Calculated properties

[DFT-r2SCAN] TaNbB (space group #63): nearest neighbours (B–B) = 1.89 Å, nearest neighbours (Nb–B) = 2.43 Å, nearest neighbours (Ta–B) = 2.57 Å
[DFT-r2SCAN] AgAu6 (space group #123): nearest neighbours (Au–Au) = 2.79 Å, nearest neighbours (Ag–Au) = 2.84 Å
[r2SCAN+rVV10] CeAuSb (space group P63/mmc): nearest neighbours (Au–Sb) = 2.81 Å, nearest neighbours (Ce–Au) = 3.06 Å, nearest neighbours (Ce–Sb) = 3.26 Å
[DFT-r2SCAN] PrCuAl (space group #189): nearest neighbours (Cu–Al) = 2.62 Å, nearest neighbours (Pr–Cu) = 2.99 Å
[DFT-r2SCAN] ScCuZn11 (space group #12): nearest neighbours (Cu–Zn) = 2.50 Å, nearest neighbours (Zn–Zn) = 2.50 Å, nearest neighbours (Sc–Zn) = 3.03 Å
[DFT-r2SCAN] Tl3Sc(PO4)2 (space group P-3m1): nearest neighbours (P–O) = 1.53 Å, nearest neighbours (Sc–O) = 2.09 Å, nearest neighbours (Tl–O) = 2.67 Å
[DFT-r2SCAN] Sc6C3Se2 (space group #12): nearest neighbours (Sc–C) = 2.28 Å, nearest neighbours (Sc–Se) = 2.73 Å
[DFT-r2SCAN] K2Li12Te7 (space group #147): nearest neighbours (Li–Te) = 2.72 Å, nearest neighbours (K–Te) = 3.57 Å